Computed values

Crystal & Symmetry & System & Theory & Remark & Conduction band minimum below the vacuum level [eV] \\
\hline
monoclinic BiAs₃S₆ & P2₁/m & nanosheet, 2 layers & N12 & - & 4.14 \\
trigonal Zn₂Ba₂O₂SeTe & P3m1 & (11-20) surface plane, 8.4 Å film & DFT-PBEsol & - & 2.13 \\
vacancy-ordered double perovskite rubidium hexabromopalladate & - & (110) surface plane, 7.3 Å film & r2SCAN+D3(BJ)-ATM & - & 5.66 \\
orthorhombic thallium gallium oxide TlGaO₂ & Ima2 & (010) surface plane, 8.0 Å film & DFT (LDA) & - & 2.76 \\
trigonal sodium lithium lanthanum phosphide NaLi₂LaP₂ & P-3m1 & (11-20) surface plane, 4.3 Å film & DFT-PBEsol & - & 2.42 \\
Ga3AlN2P2 & R3m & (11-20) surface, 5.3 Å film & DFT-HSE06 & - & 4.18 \\
monoclinic strontium selenite & P2₁/m & (100) surface plane, 12.6 Å film & HSE12 & - & 0.69 \\
K2NiF4-type dicalcium silicate & - & (001) surface plane, 11.6 Å film & DFT-PBEsol & - & 0.87 \\
TiCu3O4 & Cm & (010) surface, 5.9 Å film & DFT-r2SCAN & - & 5.59 \\
tetragonal Y₂O₂BrI & P4mm & nanosheet, 2 layers & HSE06+D3 & doubtful & 2.31 \\
orthorhombic potassium silver vanadium sulfide K₂AgVS₄ & Fddd & (010) surface plane, 9.6 Å film & DFT-PBEsol & - & 4.27 \\
tetragonal indium tin sulfide In₂SnS & I-42d & (110) surface plane, 6.6 Å film & HSE03+SOC & - & 4.02 \\
tetragonal TiCs₂ClBr₅ & I4mm & (100) surface plane, 7.5 Å film & DFT-HSE06 & - & 4.14 \\
AgC4N3 & Ima2 & sheet, 2 layers & DFT (LDA) & - & 3.18 \\
orthorhombic Ag₂GeS₂Te & Imm2 & (010) surface plane, 11.9 Å film & HISS & - & 4.35 \\
rhombohedral lithium magnesium hydride LiMgH₃ & R-3 & (11-20) surface plane, 7.4 Å film & LAK & - & 1.73 \\